Computed values

r²SCAN + spin-orbit coupling + Boltzmann transport predicts that MoPt (Pmma) (remark: the same calculation in r2SCAN missed its lab check) has a ρph along the a axis at 295 K of 18.1 μΩ cm, a b-axis phonon-limited resistivity at 295 K of 15.4 μΩ cm, a c-axis phonon-limited resistivity at 295 K of 39.6 μΩ cm and a ρph,avg at 295 K (average over directions) of 20.6 μΩ cm.
r²SCAN + spin-orbit coupling + Boltzmann transport predicts that YRu₂Si₂ (I4/mmm) (remark: the same calculation in r2SCAN missed its lab check) has a ρph along the a axis at 295 K of 18.6 μΩ cm, a c-axis phonon-limited resistivity at 295 K of 11.2 μΩ cm and a ρph,avg at 295 K (average over directions) of 15.2 μΩ cm.
RPBE + Boltzmann transport predicts that RhSi (Pnma) (remark: the same calculation in r2SCAN missed its lab check) has a ρph along the a axis at 295 K of 273 μΩ cm, a b-axis phonon-limited resistivity at 295 K of 27.6 μΩ cm, a c-axis phonon-limited resistivity at 295 K of 73.3 μΩ cm and a ρph,avg at 295 K (average over directions) of 56.0 μΩ cm.
RPBE + Boltzmann transport with electron-phonon scattering gives rock-salt lanthanum monosulfide (remark: the same calculation in r2SCAN missed its lab check; without dispersion, so weakly bound layers or chains may lie too far apart) a phonon-limited electrical resistivity at 295 K of 19.6 μΩ cm and an electron mean free path at 295 K, ρλ/ρph of 5.91 nm.